HSE gives a sheet of copper tungsten sulfide (Cu<sub>2</sub>WS<sub>4</sub>) (+1% uniaxial strain in its plane, at right angles to a shortest lattice vector) a calculated VBM–CBM gap of 2.56 eV.